{"compound": "NiPtMn2", "space_group": "Pmmm", "system": "(110) face, slab thickness = 4.2 Å", "method": "DFT-LDA", "remark": "doubtful", "surface formation energy [J/m²]": 2.5}